DFT results

We ran B3LYP on chalcopyrite silver indium selenide (I-42d) and found that its calculated band gap is 1.1 eV. Measurements on AgInSe2 (I-42d) find a band gap of 1.24 eV (chalcopyrite, 300 K). When alpha-Sr3(PO4)2 (R-3m) is calculated with rev-vdW-DF2, the isotropic shear modulus is 48.8 GPa, the isotropic Young's modulus is 125 GPa, the isotropic Poisson's ratio is 0.278, the elastic constant C11 is 155 GPa, the elastic constant C12 is 62.3 GPa and the elastic constant C13 is 53.8 GPa.